Calculated properties

Task: estimate the r²SCAN+rVV10 result for the ligand transfer F* + BFCl2 → Cl* + BF2Cl, which hands Cl to a top Zn atom (originally bonded to 4 F and 1 O) on fluorinated wurtzite ZnO(10-10), with 11.9 F per nm² (1.34 nm² cell) (remark: the surface is metastable, as it has a lower form).
Answer: Bader charge on the reacting Zn atom in the transition state 1.42 e, Bader charge on the reacting F atom in the transition state -0.86 e, Bader charge on the reacting B atom in the transition state 2.33 e and Bader charge on the reacting Cl atom in the transition state -0.60 e